Simulation summary

[r2SCAN] Bi3S4Cl (R3m): cell volume per atom = 28 Å3/atom
[r²SCAN+rVV10] Mg4Zr7N11 (C2/m): computed energy band gap = 0.0 eV
[r2SCAN] Rh2Si (Pnma), (013)-oriented surface: surface energy = 2.1 J/m2
[r2SCAN] TiGeO4 (Cmmm), (100) surface: surface energy = 0.8 J/m2
[ensemble Monte Carlo (on r²SCAN's valleys corrected by HSE06)] MgIn2GeP4 (I-4), bands: hse06, direction: fastest, kelvin: 300, field: 100, length: 50: peak electron drift velocity = 1.47 10⁷ cm/s, electric field to reach 90% of the maximum electron drift velocity = 19 kV/cm, (v_peak − vd(2E_peak))/v_peak for electrons = 18 %, electron drift velocity at 100 kV/cm = 0.98 10⁷ cm/s, average electron energy at 100 kV/cm = 0.438 eV, average electron transit velocity for the first 50 nm traveled in a 100 kV/cm field = 2.21 10⁷ cm/s
[r²SCAN+rVV10] Ag2Cu2Sn (P21/m): theoretical density = 9.73 g/cc, energy above the convex hull of competing phases = 86 meV atom⁻¹, crystal binding energy relative to isolated atoms = 3.53 eV atom⁻¹, electronic DOS g(EF) = 0.26 per eV per atom
[r2SCAN] B3BeZr2 (P-6m2): E_f = -0.8 eV atom⁻¹
[r2SCAN] Y2ZrIr (Pnma), wavelength: 633, thickness: 10: colour coordinate b* = 5, chroma √(a*² + b*²) = 5, solar absorptance of a flat surface = 45 %, visible light transmission (VLT) at 10 nm film thickness = 28 %, hyperbolic bandwidth = 0.00 eV, reflectivity difference ΔR between polarisations at λ = 633 nm = 6 points
[isotropic Eliashberg theory in r²SCAN] Ag2GeLi (Fm-3m), spin-orbit: if heavy: isotropic Migdal–Eliashberg critical temperature = 0.7 K
[r²SCAN+U] Ag7Au6Co7O26Rh6 (R-3): E_f = -0.8 eV atom⁻¹
[r2SCAN] BSeZr2 (R-3m): bulk modulus B0 = 134 GPa
[HSE06] W3Se2S4 (P-3m1): computed minimum direct band gap = 1.31 eV
[HSE06] BiIn3Li3LuNi4Zr3 (Cm): computed minimum direct band gap = 0.52 eV, theoretical density = 8.26 g/cc, energy above the convex hull of competing phases = 71 meV atom⁻¹
[r²SCAN+rVV10] Au2Ta (P6/mmm), (10-11)-oriented surface: E_vac − EF = 4.8 eV
[r2SCAN] Mg4Ti2Ta3N9 (C2/m): cell volume per atom = 10 Å3/atom
[Boltzmann equation in PET-OMat, on a structure that the potential relaxed and DFT didn't] Hf2MgO6V (R3), temperature: 300: orientationally averaged κph at T = 300 K from the BTE with MLIP force constants = 10.30 W/m-K, lattice thermal conductivity (LTC) along the highest-LTC direction, MLFF-based BTE, 300 K = 11.13 W/m-K, lattice thermal conductivity along the least conductive direction at 300 K (BTE, machine-learned potential) = 9.88 W/m-K, highest-to-lowest directional ratio of lattice thermal conductivity κl at 300 K obtained by solving the BTE with a machine learning potential (MLP) = 1.13, average isotopically pure lattice thermal conductivity at 300 K (BTE, machine-learning potential) = 10.35 W/m-K, mean frequency-normalised phonon linewidth at 300 K from MLIP-based Boltzmann transport = 1.60 %
[strained cells' levels (r²SCAN, without spin-orbit coupling)] S2Sc2Se2Te3Y2 (P-1), temperature: 600, bands: hse06, carriers: holes, doping: 19: DP constant for holes = 6.5 eV
[full matrix elements in PBEsol, on HSE06's bands] tungsten telluride (P63/mmc), carriers: holes: hole mobility μh (full matrix elements) = 280 cm² V⁻¹ s⁻¹
[r2SCAN] Au7Cs3In10 (P-3m1): magnetic moment per atom = 0.0 μB/atom
[PBEsol] Nb3Tc4ZnSi (I4mm): E_f = -0.3 eV atom⁻¹
[r2SCAN] Cs2In2As3 (C2/m): computed minimum direct band gap = 1.10 eV
[the Boltzmann equation for a metal (on r²SCAN's electron-phonon coupling, with PBEsol's spin-orbit correction)] Sb4SeY5 (I4/m), spin-orbit: if heavy: resistivity due to electron-phonon scattering at 300 K = 22.15 μΩ cm, phonon-limited resistivity at 300 K along the most conductive direction (r2SCAN, with any spin-orbit correction) = 22.10 μΩ cm, maximum-to-minimum directional resistivity ratio from r2SCAN with any spin-orbit coupling correction = 1.00, electron mean free path λ at 300 K (r2SCAN, with any SOC correction) = 15.7 nm, τ_Drude (300 K, r2SCAN, SOC-corrected where applicable) = 21.2 fs, 300 K resistivity of 8-nm-wide square nanowires from r2SCAN, corrected for spin-orbit interaction where applicable = 46.2 μΩ cm
[r²SCAN+rVV10] chalcopyrite copper aluminium diselenide (I-42d): magnetic moment per atom = 0.0 μB/atom
[r2SCAN] AlCuLi2Si2 (P-4m2): magnetic moment per atom = 0.0 μB/atom